rev-vdW-DF2 run on Ir substitutional at the W site of freestanding single-layer 2H-WSe2 finished: q at EF = E_VBM + Eg/2 = 0.00 e
r2SCAN run on InGaZnO4 in a low-density amorphous state at 5.53 g/cm³, In atom (bonded to 5 O; 3.82 Å from the defect) at an O vacancy (charge +2; the missing O was bonded to 2 In and 2 Ga; nearest metals In at 2.3 Å, Ga at 2.5 Å, In at 2.6 Å, Ga at 3.0 Å and Ga at 3.3 Å) (remark: not checked against measurements; a learned potential made the glass; without the cell's charged background, about 0.2 eV higher per unit of positive charge; with the core hole its sign may differ) finished: In 1s XPS binding energy shift (initial-state approximation) referenced to the mean of all In sites in the defect-free film = 0.01 eV, change in the atom's initial-state In 1s binding energy on introducing the defect = 0.05 eV
scalar-relativistic r2SCAN run on isolated Y⁰–Tc⁰ atom pair, lowest-energy electronic solution found, vs. two non-interacting atoms (remark: not checked against measurements; r2SCAN's free Tc atom has a configuration that isn't the lowest in CCSD(T)) finished: interaction potential at an internuclear distance of 1 Å = 184.3 eV, interaction potential at an internuclear distance of 1.1 Å = 111.3 eV, interaction potential at an internuclear distance of 1.2 Å = 66.98 eV, interaction potential at an internuclear distance of 1.3 Å = 39.56 eV, interaction potential at an internuclear distance of 1.4 Å = 22.41 eV, interaction potential at an internuclear distance of 1.5 Å = 11.74 eV
rev-vdW-DF2 run on CH3NH2/Ru(10-15) adsorption system (remark: this method missed its lab check) finished: energy of adsorption (negative = exothermic) = -1.55 eV, formation energy w.r.t. CH4(g) + NH3(g) + H2(g) = -0.51 eV